DFT results

the cesium bismuth hafnium sulfide CsBiHf2S6 (Pnma) was studied in a learned potential, on slabs that it relaxed and DFT didn't, where its mean surface energy of the equilibrium shape, from slabs that a learned potential relaxed and DFT didn't equals 0.40 J/m², its share of the equilibrium shape on its main form of face, from slabs that a learned potential relaxed and DFT didn't equals 46 %, its flatness of the equilibrium shape, from slabs that a learned potential relaxed and DFT didn't equals 1.33, its elongation of the equilibrium shape, from slabs that a learned potential relaxed and DFT didn't equals 1.67 and its sphericity of the equilibrium shape, from slabs that a learned potential relaxed and DFT didn't equals 0.84.

Gd3Sb5O12 (I-43m) was studied in a learned potential, on slabs that it relaxed and DFT didn't, where its mean surface energy of the equilibrium shape, from slabs that a learned potential relaxed and DFT didn't equals 1.01 J/m², its share of the equilibrium shape on its main form of face, from slabs that a learned potential relaxed and DFT didn't equals 79 %, its flatness of the equilibrium shape, from slabs that a learned potential relaxed and DFT didn't equals 1, its elongation of the equilibrium shape, from slabs that a learned potential relaxed and DFT didn't equals 1 and its sphericity of the equilibrium shape, from slabs that a learned potential relaxed and DFT didn't equals 0.96.

the barium bismuth oxide BaBiO3 (P21/c) was studied in a learned potential, on slabs that it relaxed and DFT didn't, where its mean surface energy of the equilibrium shape, from slabs that a learned potential relaxed and DFT didn't equals 0.59 J/m², its share of the equilibrium shape on its main form of face, from slabs that a learned potential relaxed and DFT didn't equals 29 %, its flatness of the equilibrium shape, from slabs that a learned potential relaxed and DFT didn't equals 1.21, its elongation of the equilibrium shape, from slabs that a learned potential relaxed and DFT didn't equals 1.01 and its sphericity of the equilibrium shape, from slabs that a learned potential relaxed and DFT didn't equals 0.90.

Within a learned potential, on slabs that it relaxed and DFT didn't, Sr4Ta4O15 (Cm) is found to have a mean surface energy of the equilibrium shape, from slabs that a learned potential relaxed and DFT didn't of 1.00 J/m², a share of the equilibrium shape on its main form of face, from slabs that a learned potential relaxed and DFT didn't of 45 %, a flatness of the equilibrium shape, from slabs that a learned potential relaxed and DFT didn't of 1.97, an elongation of the equilibrium shape, from slabs that a learned potential relaxed and DFT didn't of 1.13 and a sphericity of the equilibrium shape, from slabs that a learned potential relaxed and DFT didn't of 0.84.

BaMoO4 (Ia-3d) was studied in a learned potential, on slabs that it relaxed and DFT didn't, where its mean surface energy of the equilibrium shape, from slabs that a learned potential relaxed and DFT didn't equals 0.56 J/m², its share of the equilibrium shape on its main form of face, from slabs that a learned potential relaxed and DFT didn't equals 83 %, its flatness of the equilibrium shape, from slabs that a learned potential relaxed and DFT didn't equals 1, its elongation of the equilibrium shape, from slabs that a learned potential relaxed and DFT didn't equals 1 and its sphericity of the equilibrium shape, from slabs that a learned potential relaxed and DFT didn't equals 0.93.

intermetallic Ta3Ir (Pm-3n) was studied in a learned potential, on slabs that it relaxed and DFT didn't, where its mean surface energy of the equilibrium shape, from slabs that a learned potential relaxed and DFT didn't equals 3.44 J/m², its share of the equilibrium shape on its main form of face, from slabs that a learned potential relaxed and DFT didn't equals 37 %, its flatness of the equilibrium shape, from slabs that a learned potential relaxed and DFT didn't equals 1, its elongation of the equilibrium shape, from slabs that a learned potential relaxed and DFT didn't equals 1 and its sphericity of the equilibrium shape, from slabs that a learned potential relaxed and DFT didn't equals 0.99.

Within a learned potential, on slabs that it relaxed and DFT didn't, the sodium gadolinium ruthenium silicide NaGdRu3Si3 (P4/nmm) is found to have a mean surface energy of the equilibrium shape, from slabs that a learned potential relaxed and DFT didn't of 0.76 J/m², a share of the equilibrium shape on its main form of face, from slabs that a learned potential relaxed and DFT didn't of 77 %, a flatness of the equilibrium shape, from slabs that a learned potential relaxed and DFT didn't of 6.13, an elongation of the equilibrium shape, from slabs that a learned potential relaxed and DFT didn't of 1 and a sphericity of the equilibrium shape, from slabs that a learned potential relaxed and DFT didn't of 0.56.

Within a learned potential, on slabs that it relaxed and DFT didn't, K3PO4 (P213) is found to have a mean surface energy of the equilibrium shape, from slabs that a learned potential relaxed and DFT didn't of 0.46 J/m², a share of the equilibrium shape on its main form of face, from slabs that a learned potential relaxed and DFT didn't of 72 %, a flatness of the equilibrium shape, from slabs that a learned potential relaxed and DFT didn't of 1, an elongation of the equilibrium shape, from slabs that a learned potential relaxed and DFT didn't of 1 and a sphericity of the equilibrium shape, from slabs that a learned potential relaxed and DFT didn't of 0.95.

the manganese aluminum silicide Mn3Al4Si3 (P4/nmm) was studied in a learned potential, on slabs that it relaxed and DFT didn't, where its mean surface energy of the equilibrium shape, from slabs that a learned potential relaxed and DFT didn't equals 1.64 J/m², its share of the equilibrium shape on its main form of face, from slabs that a learned potential relaxed and DFT didn't equals 42 %, its flatness of the equilibrium shape, from slabs that a learned potential relaxed and DFT didn't equals 1.68, its elongation of the equilibrium shape, from slabs that a learned potential relaxed and DFT didn't equals 1 and its sphericity of the equilibrium shape, from slabs that a learned potential relaxed and DFT didn't equals 0.87.

Within a learned potential, on slabs that it relaxed and DFT didn't, the strontium magnesium nitride Sr2MgN2 (I4/m) is found to have a mean surface energy of the equilibrium shape, from slabs that a learned potential relaxed and DFT didn't of 0.70 J/m², a share of the equilibrium shape on its main form of face, from slabs that a learned potential relaxed and DFT didn't of 46 %, a flatness of the equilibrium shape, from slabs that a learned potential relaxed and DFT didn't of 1, an elongation of the equilibrium shape, from slabs that a learned potential relaxed and DFT didn't of 1.26 and a sphericity of the equilibrium shape, from slabs that a learned potential relaxed and DFT didn't of 0.91.

the potassium strontium gold telluride KSrAuTe (P4/mmm) (face: (0 0 1)) was studied in a learned potential, on slabs that it relaxed and DFT didn't, where its mean surface energy of the equilibrium shape, from slabs that a learned potential relaxed and DFT didn't equals 0.30 J/m², its share of the equilibrium shape on its main form of face, from slabs that a learned potential relaxed and DFT didn't equals 61 %, its flatness of the equilibrium shape, from slabs that a learned potential relaxed and DFT didn't equals 1.25, its elongation of the equilibrium shape, from slabs that a learned potential relaxed and DFT didn't equals 1, its sphericity of the equilibrium shape, from slabs that a learned potential relaxed and DFT didn't equals 0.80 and its share of the equilibrium shape on {001}, from slabs that a learned potential relaxed and DFT didn't equals 39 %.

Within a learned potential, on slabs that it relaxed and DFT didn't, the barium molybdenum oxide Ba3Mo2O7 (I4/mmm) is found to have a mean surface energy of the equilibrium shape, from slabs that a learned potential relaxed and DFT didn't of 1.03 J/m², a share of the equilibrium shape on its main form of face, from slabs that a learned potential relaxed and DFT didn't of 50 %, a flatness of the equilibrium shape, from slabs that a learned potential relaxed and DFT didn't of 1.88, an elongation of the equilibrium shape, from slabs that a learned potential relaxed and DFT didn't of 1 and a sphericity of the equilibrium shape, from slabs that a learned potential relaxed and DFT didn't of 0.84.